PBEsol on r2SCAN geometries gives Na diffusing by the vacancy mechanism in Au [No. 225] (substitutional on the Au site, paired with V_Au) (remark: the same calculation in r2SCAN missed its lab check on differences between solutes) an intrinsic diffusion activation energy (equilibrium vacancies) of 1.27 eV and an E_a for diffusion at constant c_v of 0.61 eV.

RPBE predicts that a silicon dangling bond back-bonded to three oxygen atoms near the interface of SiO2 with Si0.5Ge0.5(001) coherently strained to Si (3.6 Å into the amorphous SiO2 from interface 2, total charge 0, reaction: Si-H + H2O → Si-OH + H2) (remark: one path at one site in one model; an end point may not be fully relaxed; the products have a lower arrangement; not checked against measurements) has a final-state energy E_FS measured from the neutral passivated site and gas-phase H2O at infinite separation of -0.14 eV.

LAK on r2SCAN geometries gives a Ga atom (bonded to 5 O; 2.68 Å from the defect) at interstitial H (charge -1; as a hydroxyl; nearest metals Ga at 2.5 Å, Zn at 2.6 Å, Ga at 2.7 Å, Zn at 2.8 Å and Ga at 3.0 Å) in a-Ga-Zn-O (cation ratio Ga:Zn = 5:1) (remark: such values missed their lab check; a learned potential made the glass; metals trap two of the electrons) a ⁷¹Ga quadrupole coupling C_Q (eQV_zz/h) of -18.7 MHz.

r2SCAN+rVV10 predicts that the band of the antisymmetric deformation of CH3 bonded to N (4 modes per cell) at the reacting site after the step SiMe3(NMe2) → SiMe3* + NMe2* on bare α-quartz SiO2(0001), closed by siloxane bridges (1.4 nm² cell) (remark: such values missed their lab check in r2SCAN+rVV10; the product may have lower forms) has a position of the band's lowest-lying mode in the harmonic approximation of 1480 cm-1, a harmonic wavenumber of the highest mode in the band of 1519 cm-1, a harmonic frequency (E ⊥ surface) of 1506 cm-1 and a harmonic vibrational wavenumber for polarisation in the surface plane of 1494 cm-1.